With DFT-PBE, we obtain for nitrogen replacing oxygen (N_O) in magnesium monoxide in R-3m, no. 166 (under -2.4% of biaxial strain in the (111) plane, 1 in 16) a substitution energy of 6.07 eV.
Calculations on a neutral carbon monovacancy (V_C) (4-fold site) in Si3CGe2 in P3m1, no. 156 (36-atom cell, from the pure elements) with DFT-r2SCAN (remark: doubtful: it includes the strain energy of another functional's geometry) yield a formation energy of -1.24 eV.
With PET-OMat-S+D3(BJ) (machine-learned potential), we obtain for neutral antisite phosphorus on the gallium sublattice (P_Ga) (site 1 of 2) in AlGa2P3 in P3m1, no. 156 (24-atom cell, from the pure elements) a formation energy of 2.40 eV.
With DFT-PBE, we obtain for a (11-20)-oriented MoSiC2 surface in P3m1, no. 156 (4.7 Å film) a surface energy of 1.88 J/m2.
With rev-vdW-DF2, we obtain for PbCuO2 in P4mm, no. 99 a lattice constant a of 3.906 Å, a lattice constant c of 3.902 Å, a density of 8.443 g/cm³, a mean distance to the nearest neighbour of 2.077 Å and a mean spacing of the layers of 3.902 Å.
Calculations on CuNaCl2 in P3m1, no. 156 with DFT (LDA) yield a theoretical band gap of 0.61 eV.
With DFT-PBEsol, we obtain for a (110)-oriented PtCs2H6 surface in Fm-3m, no. 225 (6.3 Å film) an ionization energy of 5.07 eV.
As measured, LiTaO3 (hexagonal, R3c) has a formation enthalpy of -1419.2 kJ/mol (298 K). With MACE-MPA-0+D3(BJ) (machine-learned potential), we obtain for lithium metatantalate in Cmcm, no. 63 a formation energy of -2.70 eV/atom.
With DFT-PBE, we obtain for zinc tin trioxide in C2/m, no. 12 a bulk modulus of 73 GPa.
With DFT-PBEsol, we obtain for a (010)-oriented ordered CoSi0.25Ge0.75 surface in Cm, no. 8 (7.3 Å film) a work function of 4.82 eV.
With PBE+D3(BJ), we obtain for ZnMg2Cl6 in C2/m, no. 12 a volume of 21.8 Å³/atom.
With PBE+rVV10L, we obtain for TiWSe4 in Pmma, no. 51 a density of states within about 0.4 eV of the Fermi level of 0.541 states/eV per atom.
Calculations on SnGeSi6O16 in Immm, no. 71 with SevenNet-l3i5 (machine-learned potential) yield a bulk modulus of 253 GPa.
Calculations on the (010) surface of TiRuO4 in Cmmm (6.7 Å film) with SevenNet-0 (machine-learned potential) yield a surface energy of 0.49 J/m2.
Calculations on Ti2NbN3 in Immm with DFT-PBE yield a lattice constant a of 3.036 Å, a lattice constant b of 4.311 Å and a lattice constant c of 9.168 Å.
Calculations on nitrogen replacing boron (N_B) in lanthanum dodecaboride in Fm-3m, no. 225 (2.08% N) with DFT-r2SCAN yield a lattice constant a of 7.604 Å, a mean distance from the doped site to its 5 nearest neighbours of 1.759 Å and a change in volume per atom of -0.908 %.
Calculations on SnBaO2 in P2_1/c, no. 14 with DFT-PBE yield a mean electron effective mass of 0.77 m_e.
Calculations on mercury replacing aluminum (Hg_Al) (site 1 of 3) in Al3LuO6 in R3, no. 146 (1 in 12) with PBE+D3(BJ) yield a net spin moment of the cell of 1 μB and a largest spin moment on one atom of 0.159 μB.
With PBE+D3, we obtain for tin replacing aluminum (Sn_Al) (4-fold site) in Al2CS in P3m1, no. 156 (1 in 18) a largest spin moment on one atom of 0.189 μB.
With SCAN, we obtain for a (110)-oriented chalcopyrite magnesium silicon nitride surface (9.8 Å film) (remark: doubtful: it includes the strain energy of another functional's geometry) a surface energy of 2.26 J/m2.
With DFT-PBEsol, we obtain for the (111) surface of IrSn2 in Fm-3m (7.3 Å film) a density of states within about 0.2 eV of the Fermi level of 0.529 states/eV per atom.
With Tersoff (force field), we obtain for a (11-20)-oriented Si3C surface in P3m1, no. 156 (5.1 Å film) a surface energy of 1.07 J/m2.
As measured, V2O5 (Pmmn) has an electron affinity of 6.46 eV. With DFT (LDA), we obtain for a (010)-oriented α-divanadium pentoxide surface in Pmmn, no. 59 (11.6 Å film) an electron affinity of 5.87 eV.
Calculations on a neutral nitrogen monovacancy (V_N) in TaTiCN in R3m, no. 160 (28-atom cell) with DFT-r2SCAN yield a mean outward shift of the defect site's first shell of neighbours of 0.048 Å and a largest shift of a host atom of 0.086 Å.
With DFT-PBE, we obtain for CoFeTi2O6 in R3, no. 146 (remark: doubtful) an energy of mixing from TiFeO3 and TiCoO3 in the R-3 structure of -17.55 meV/atom.
Calculations on a (111)-oriented fcc scandium surface (8.1 Å film) with DFT-PBEsol (remark: doubtful: it includes the strain energy of another functional's geometry) yield a surface energy of 1.30 J/m2.
Calculations on carbon replacing nitrogen (C_N) (site 6 of 8) in ordered Ge1.5Si1.5N4 in Pm, no. 6 (1 in 16) with DFT-PBE yield a substitution energy of 2.91 eV.
Calculations on a (001)-oriented molybdenum(IV) oxide surface in Fd-3m, no. 227 (6.1 Å film) with BLYP yield a theoretical band gap of 0.00 eV.
Calculations on a neutral molybdenum monovacancy (V_Mo) in MoTaSe4 in Cm, no. 8 (36-atom cell, from the pure elements) with DFT-r2SCAN (remark: doubtful: it includes the strain energy of another functional's geometry) yield a formation energy of 4.16 eV.
Experiment gives Al0.5In0.5N (alloy, wurtzite, P63mc) an optical gap of 2.56 eV (film, sputtered on sapphire, degenerate n-type 10^20-10^21 cm-3, Burstein-Moss shifted). Calculations on C substituting for N (next to 3 Al and 1 In) in InAlN2 in P3m1 (1 in 18) with vdW-DF-C09 yield a theoretical widest gap near the Fermi level of 1.123 eV and a theoretical gap between filled and empty levels of 0.000 eV.
Calculations on a (10-10)-oriented Zr2HfN3 surface in P-3m1, no. 164 (11.1 Å film) with DFT-PBEsol yield a work function of 3.82 eV.
With DFT-PBEsol, we obtain for a (110)-oriented ordered TiGa0.5Al0.5 surface in P4/mmm, no. 123 (4.0 Å film) a work function of 4.04 eV.